Calculated properties

tetragonal Zr<sub>2</sub>Ge<sub>3</sub> (space group P4<sub>2</sub>/nmc), no spin; r2SCAN meta-GGA; cell volume per atom 18.5 Å³/atom